Q: What does r2SCAN+U give for Na2Li2NpO4 [C2/m]?
A: The electric field gradient (EFG) Vzz at sodium nuclei is 1.69 ×10²¹ V/m², the (Vxx − Vyy)/Vzz at the Na site is 0.15, the magnitude of CQ(Na) is 4.25 MHz, the highest nuclear quadrupole resonance frequency of sodium is 2.13 MHz, the electric field gradient (EFG) Vzz at lithium nuclei is -0.165 ×10²¹ V/m² and the (Vxx − Vyy)/Vzz at the Li site is 0.65.